{"compound": "La3Pt8Zn", "space_group": "Cm", "system": "neutral Pt vacancy (site 3 of 4), 36-atom cell", "method": "HSE12s", "D(E) averaged from about 0.4 eV below to about 0.4 eV above EF [states/eV per atom]": 0.374}